DFT results

According to r2SCAN on HSE06 geometries, a defect pair of an indium atom occupying a zinc lattice site and a nitrogen atom occupying an oxygen lattice site (In(Zn)–N(O)) in zinc oxide (+1 charge state, S = 1/2, symmetry close to C1) has a net spin on all the In atoms of 0.00 electrons, a net spin on all the N atoms of 0.59 electrons, a net spin on all the O atoms of 0.28 electrons and a net spin on all the Zn atoms of 0.14 electrons.
According to HSE06, a defect pair of a magnesium atom occupying an indium lattice site and a phosphorus-on-indium antisite defect (Mg(In)–P(In)) in indium phosphide (0 charge state, S = 1/2, symmetry close to C1) has a net spin on all the In atoms of 0.14 electrons, a net spin on all the Mg atoms of 0.00 electrons and a net spin on all the P atoms of 0.85 electrons.
At the PBEsol on HSE06 geometries level, an indium atom occupying a zirconium lattice site (In(Zr)) in monoclinic zirconia [No. 14] (q = +1, S = 1, approximate C1 symmetry) (remark: a lower, rearranged state exists) shows a net spin on all the In atoms of 0.00 electrons, a net spin on all the O atoms of 2.07 electrons and a net spin on all the Zr atoms of -0.07 electrons.